First-principles data

non-crystalline In-Zn oxide of metal composition In:Zn = 1:5, Zn atom (with a share of the trapped electrons; neighbours O at 1.97, 2.03 and 2.10 Å; nearest metal Zn at 2.56 Å; 1.56 Å from the defect) at an O vacancy (charge 0; the missing O was bonded to 4 Zn; nearest metals Zn at 1.6 Å, Zn at 1.7 Å, Zn at 1.8 Å, Zn at 2.5 Å and In at 3.0 Å) | HSE06 ΔSCF on r2SCAN geometries (remark: not checked against measurements; a learned potential made the glass; it may ionize in a larger cell) | core-level Zn 2p binding-energy shift (relative to its element's mean in the defect-free film) -0.01 eV
amorphous In-Ga-Zn-O (In:Ga:Zn = 1:3:6), Zn atom (neighbours O at 1.88, 1.90, 1.92 and 2.21 Å; nearest metal Zn at 2.94 Å; 2.33 Å from the defect) at interstitial H (charge +1; as a hydroxyl; nearest metals Zn at 2.3 Å, Ga at 2.5 Å, Ga at 2.6 Å, Zn at 2.7 Å and Ga at 3.1 Å) | LAK ΔSCF on r2SCAN geometries (remark: not checked against measurements; a learned potential made the glass; without the cell's charged background, about 0.2 eV higher per unit of positive charge) | core-level Zn 2p binding-energy shift (relative to its element's mean in the defect-free film) 0.19 eV
amorphous SiO2 on amorphous InGaZnO4, Zn atom (bonded to 1 N at 1.91 Å and 3 O at 1.92 to 2.08 Å; bonded to the added N; 0.5 Å into the amorphous InGaZnO4 from the interface) at an O vacancy with added N (charge +1; 0.3 Å into the amorphous InGaZnO4 from the interface) in a stack | HSE06 ΔSCF (remark: atoms' shifts narrowly missed their lab check; one small model of the interface; includes a wider rearrangement of the stack) | core-level Zn 2p binding-energy shift (relative to the mean line inside the amorphous InGaZnO4 without the defect) 0.30 eV
non-crystalline Ga-Zn oxide of metal composition Ga:Zn = 1:2, Zn atom (neighbours O at 1.86, 1.91 and 1.94 Å; nearest metal Zn at 2.76 Å; 2.15 Å from the defect) at an O vacancy (charge +2; the missing O was bonded to 3 Zn; nearest metals Zn at 2.1 Å, Zn at 2.7 Å, Zn at 2.7 Å, Ga at 3.2 Å and Zn at 3.3 Å) | LAK ΔSCF on r2SCAN geometries (remark: not checked against measurements; a learned potential made the glass; includes a lasting rearrangement of the glass; without the cell's charged background, about 0.2 eV higher per unit of positive charge) | core-level Zn 2p binding-energy shift (relative to its element's mean in the defect-free film) 0.64 eV